Computed values

[r²SCAN+U+rVV10] Mn7OF18 (space group P-1, No. 2): G-modulus = 6 GPa, E-modulus = 16 GPa
[r2SCAN] Zr3FeCo2N (space group Fd-3m): G-modulus = 97 GPa, E-modulus = 244 GPa
[r²SCAN+U] CuFeO2 (space group I213): G-modulus = 16 GPa, E-modulus = 46 GPa
[r2SCAN] half-Heusler ThNiSn: G-modulus = 53 GPa, E-modulus = 136 GPa
[r²SCAN+U] SrNi3O6 (space group C2/m, No. 12): G-modulus = 51 GPa, E-modulus = 133 GPa
[r2SCAN] YBO3 (space group P21, No. 4): G-modulus = 85 GPa, E-modulus = 218 GPa
[r2SCAN] Ca2SnN2 (space group Cmce, No. 64): G-modulus = 56 GPa, E-modulus = 137 GPa
[r²SCAN+U] CoIBr (space group I212121, No. 24): G-modulus = 6 GPa, E-modulus = 14 GPa
[r2SCAN] Y3ScO6 (space group R3, No. 146): G-modulus = 70 GPa, E-modulus = 183 GPa
[r2SCAN] LiAgFe2S4 (space group Pc, No. 7): G-modulus = 17 GPa, E-modulus = 45 GPa
[r2SCAN] Zr3TiO6 (space group R3, No. 146): G-modulus = 61 GPa, E-modulus = 166 GPa
[r2SCAN] Al3SiBC4 (space group R3m): G-modulus = 73 GPa, E-modulus = 191 GPa